Calculated properties

PET-OMat-S (machine-learned potential) predicts that Nb8Ti [I4/mmm] (-3.6% biaxial strain in the (100) plane, other dimensions held) has an E<sub>strained</sub> − E<sub>unstrained</sub> of 55.30 meV per atom and an average of the two in-plane principal stresses (tension taken as positive) of -14.78 GPa.
OFR2 gives SbInPAs [R3m] (P = 1 GPa) a mean density of states in a window of roughly ±0.2 eV centred on E<sub>F</sub> of 0.170 states/eV per atom and an average band velocity magnitude at E<sub>F</sub> of 4.424 10⁵ m/s.